First-principles data

tetragonal AlGa₂InP₄ [P4̄m2, tetragonal], O_{P} defect (next to 2 Al and 2 Ga), site fraction 1/16 by r2SCAN+rVV10 (remark: doubtful: it includes the strain energy of another functional's geometry) → substitution energy E_sub -1.2 eV
Al4As3Sb [Pmm2], Se substituting for Sb, 1 in 4 by SevenNet-0 (machine-learned potential) → substitution energy E_sub -1.0 eV
trigonal ordered Ga₀.₇₅Al₀.₂₅N [P3m1, trigonal], C_{N} defect (site 3 of 4), site fraction 1/16 by PBE → substitution energy E_sub 3.2 eV
trigonal ordered Sn₀.₅Ge₀.₂₅Si₀.₂₅ [P3m1, trigonal], In_{Ge} defect (site 2 of 2), site fraction 1/8 by PBE (remark: doubtful: it includes the strain energy of another functional's geometry) → substitution energy E_sub 0.4 eV